| formula | space group | system | functional | result |
|---|---|---|---|---|
| LaH2Br | R-3m | - | HSE06 hybrid DFT | theoretical energy band gap 3.16 eV |
| CuRe2(NH3)4O8 | P-1 | - | HSE06 hybrid DFT | theoretical energy band gap 3.87 eV |
| UCr4C4 (uranium chromium carbide) | I4/m | - | r2SCAN meta-GGA | highest spin moment in any atom-centred sphere 1.46 μ_B |
| La-Rh-Zn compound La5RhZn2 | Pbam | - | r2SCAN meta-GGA | width of the hyperbolic frequency range 0.00 eV; average interband ε₂ between 800 and 2500 nm 45 |
| Na2BiSbS4 | P2/m | - | HSE06 hybrid DFT | theoretical energy band gap 1.66 eV |
| Np-Pd-Al compound NpPd5Al2 | I4/mmm | recoil-free γ-ray resonance absorption by neptunium-237 | r2SCAN meta-GGA | δ_IS (Np, rel. to NpAl2) -5 mm/s |
| Ca3ZnGe2 (calcium zinc germanide) | Pnma | - | HSE06 hybrid DFT | theoretical energy band gap 0.00 eV |
| CaFeSn(PO4)3 | R3c | - | HSE06 hybrid DFT | theoretical energy band gap 4.07 eV |
| Na2SrZrCl8 (sodium strontium zirconium chloride) | P2/m | - | r2SCAN+rVV10 shifted to the HSE06 gap | long-wavelength refractive index 1.73; ε_inf 2.98; optical constant n at 589 nm 1.76; Δn(λ → ∞) 0.038; Δn(589 nm) 0.043; Abbe's number 28 |
| Sc-Mn-Ni compound Sc2Mn2Ni15 | R-3m | - | r2SCAN meta-GGA | V/N 12.1 Å³/atom |
| V-Rh compound VRh2 | Pnma | - | r2SCAN meta-GGA | optical absorption per unit volume of a small spherical particle in water between 400 and 700 nm 6.4 μm²/μm³; optical absorption per unit volume of a small spherical particle in water between 700 and 1350 nm 2.5 μm²/μm³ |
| Rb2CeAg2S4 | C2/m | - | r2SCAN+rVV10 | shortest Ag–S bond length 2.51 Å; shortest Ce–S bond length 2.75 Å; shortest Rb–S bond length 3.35 Å |
| NiPdSe3 (nickel palladium selenide) | P2_1/m | - | r2SCAN meta-GGA | shortest Ni–Se bond length 2.34 Å; shortest Pd–Se bond length 2.47 Å |
| (NH3)2·H2O | P21/c | - | r2SCAN+rVV10 | convex hull distance ΔE_hull 0.0 meV per atom; E_coh 3.39 eV atom⁻¹; calculated density 1.05 g/cm³ |
| Y6Zn23C | Fm-3m | - | r2SCAN meta-GGA | mean Y Bader volume 15.5 Å3; mean Zn Bader volume 16.6 Å3; mean C Bader volume 18.4 Å3 |
| LaAu3Bi | Cmcm | - | r2SCAN meta-GGA | ρ × λ (worst axis) 42.3 ×10⁻¹⁶ Ω m² |
| CaMnC (calcium manganese carbide) | P4/nmm | - | r2SCAN+rVV10 | L* (CIELAB colour) 71; CIELAB red-green coordinate a* 3; CIELAB b* 17; chroma C* 17 |
| RuRh2Pt9 | P4/mmm | - | r2SCAN meta-GGA | abs(m_spin) on Ru (SOC) 1.53 μ_B; abs(m_spin) on Rh (SOC) 0.05 μ_B |
| LaWO4Cl | Pnma | - | r2SCAN shifted to the HSE06 gap | direct-transition absorption onset at α = 1 × 10⁴ cm⁻¹ 5.09 eV; theoretical energy difference ΔE (absorption onset minus band gap) 0.36 eV; direct-transition absorption onset at α = 10 × 10⁴ cm⁻¹ 5.66 eV; α_direct at λ = 589 nm 0.00 per μm; ideal solar cell efficiency η (thickness L = 0.5 μm, direct absorption) 0.0 % |
| Ba-Au-In-Ga compound BaAuInGa2 | Imm2 | - | r2SCAN meta-GGA | bare Drude plasma energy 5.27 eV; smallest eigenvalue of the unscreened plasma frequency tensor 4.51 eV; lowest bulk plasmon energy 11.41 eV; −ε_1/ε_2 at 633 nm 0.41; opaque-surface solar absorptance α_sol 38 %; visible transmittance T_vis at a film thickness of 10 nm 29 % |
| Cs2LiYBr6 | R-3m | - | r2SCAN+rVV10 shifted to the HSE06 gap | direct-transition absorption onset at α = 1 × 10⁴ cm⁻¹ 5.50 eV; theoretical energy difference ΔE (absorption onset minus band gap) 0.21 eV; direct-transition absorption onset at α = 10 × 10⁴ cm⁻¹ 5.64 eV; α_direct at λ = 589 nm 0.00 per μm; ideal solar cell efficiency η (thickness L = 0.5 μm, direct absorption) 0.0 % |
| Ca-La-Ir compound CaLa5Ir4 | C2/m | - | r2SCAN meta-GGA | reflectance at 450 nm 49 %; reflectance at 550 nm 48 %; reflectance at 633 nm 46 %; reflectance at 650 nm 46 % |
| cesium tetrathiotungstate | Pnma | - | HSE06 hybrid DFT | theoretical E_g^dir 3.00 eV; theoretical band gap in the presence of spin-orbit coupling 3.00 eV; theoretical spin-orbit-corrected direct band-gap energy 3.00 eV |
| NaGaSiS4 | Cmcm | - | r2SCAN meta-GGA | modulus of the gallium nuclear quadrupole coupling e²Qq/h 8.44 MHz; frequency of the uppermost Ga NQR line 4.22 MHz; Si-site V_zz 0.50 ×10²¹ V/m²; asymmetry parameter of the electric field gradient at Si 0.18 |